Calculated properties

[r2SCAN meta-GGA] amorphous oxide of In and Zn in the atomic ratio 1:5, O atom (bonded to 2 In and 2 Zn; 3.04 Å from the defect) at interstitial H (charge -1; as H on metal; nearest metals In at 1.8 Å, Zn at 1.8 Å, Zn at 2.8 Å, Zn at 2.9 Å and Zn at 3.0 Å) (remark: such values missed their lab check; a learned potential made the glass; usually not the lowest form at this charge): C_Q(¹⁷O) = 1.79 MHz, asymmetry parameter η of the electric field gradient tensor = 0.12
[GGA-PBEsol] indium adatom on rhodium (111) (remark: the same calculation in r2SCAN+rVV10 missed its lab check on barriers): adatom migration barrier for hopping in the most favorable direction = 0.081 eV
[GGA-PBEsol] hydroxylated (101) face of α-cristobalite SiO2 with 4.9 OH nm⁻² present as single silanols, band of the O-H stretch of hydrogen-bonded OH bonded to Si (one mode per cell) at the reacting site after the step O-HfCl3* + O → O-HfOCl2* + Cl (earlier: HfCl4 binds at O-H and loses Cl as HCl), 1.6 nm² cell (remark: the product may have lower forms): mean bond distance of the stretching bonds = 1.013 Å
[RPBE on r²SCAN geometries] Si(100)-(2×1), with one H on each dimer atom, after adding 5.1 HF per nm², one impact of a neutral 25 eV Ar atom, incident along the normal, aimed at a point 0.1 Å from the highest Si atom, on a line that passes 1.17 Å from H 1.0 Å above the top and 1.29 Å from H 0.5 Å above the top, slab at 0 K (remark: not checked against measurements; a longer run might end differently; one trajectory, not a mean): reaction energy for initial slab + free projectile → relaxed slab + outgoing species at rest = 2.96 eV
[r²SCAN+rVV10] clean Al(111) surface, Co atom (in C6H5CoO; bonded to 6 C, and to 3 Al of the surface) of the adsorbed product of the step CoCp(CO)2 → Co(C5H5)(CO)* + CO*, coverage 0.91 per nm² (remark: the product may have lower forms): shortest Co–C bond length = 1.70 Å, longest Co–C bond = 2.13 Å, d_min(Co_ads–Al_surf) = 2.53 Å, length of the longest bond from cobalt to surface aluminum = 2.67 Å, height along the surface normal, measured from the adsorbate-free slab's topmost heavy atom = 2.2 Å
[LAK on r²SCAN geometries] amorphous multicomponent oxide with In, Ga and Zn cations in a mole ratio of 2:1:2, O atom (bonded to 1 In, 1 Ga and 1 Zn; to 1 In, 1 Ga and 2 Zn without the defect; 2.80 Å from the defect) at an O vacancy (charge +2; the missing O was bonded to 2 In, 1 Ga and 1 Zn; nearest metals Ga at 2.1 Å, Zn at 2.4 Å, In at 2.4 Å, In at 2.7 Å and Ga at 3.0 Å) (remark: such values missed their lab check; a learned potential made the glass; includes a lasting rearrangement of the glass): C_Q(¹⁷O) = 3.60 MHz
[r²SCAN ΔSCF on r²SCAN+rVV10 geometries] hydroxylated α-Al2O3(0001), with 15.3 bridging OH per nm², O atom (in CH3AlClO3; bonded to 2 O) of the adsorbed product of the step O-AlMeCl* + O3 → O-AlCl(CH2-OOOH)* (earlier: AlMe2Cl monomer binds at O-H and loses Me as CH4), coverage 0.73 per nm² (remark: its lab check passed, but had no case like this; the product may have lower forms; less sure, as electrons probably drifted into a level that the hole pulls down): O 1s binding energy (referenced to the vacuum level of the adsorbate-free surface, calibrated to one measured line) = 538.93 eV, O 1s core-level shift with respect to the substrate line = 4.69 eV, final-state (screening) contribution to the O 1s binding energy shift from the substrate line = 0.38 eV
[HSE06 on r²SCAN geometries] amorphous oxide of Ga and Zn in the atomic ratio 1:5, O atom (bonded to 3 Zn; to 4 Zn without the defect; 2.97 Å from the defect) at an O vacancy holding one H (charge +1; as H on metal; the missing O was bonded to 5 Zn; nearest metals Zn at 1.9 Å, Zn at 2.3 Å, Zn at 2.3 Å, Zn at 2.4 Å and Zn at 2.7 Å) (remark: such values missed their lab check; a learned potential made the glass; the sign means little, as η is near 1): C_Q(¹⁷O) = 4.21 MHz